Computed values

r²SCAN molecular dynamics predicts that the recoil ejection of F from the surface of rearranged amorphous SiO2 with free OH, then modified by adding 0.7 HF per nm² (kick along the outward normal to the F atom, which has 1 F-Si bond to the surface and is outermost, 1.45 nm² cell at 0 K, one trajectory after a recoil of 8.694 eV) (remark: a learned potential made the glass) has a F kinetic energy perpendicular to the surface at 5.97 fs of 6.79 eV, a F kinetic energy perpendicular to the surface at 13.03 fs of 4.46 eV, a F kinetic energy perpendicular to the surface at 21.64 fs of 2.84 eV, a F kinetic energy perpendicular to the surface at 30.64 fs of 2.07 eV, a F kinetic energy perpendicular to the surface at 42.64 fs of 1.63 eV and a F kinetic energy perpendicular to the surface at 54.64 fs of 1.42 eV.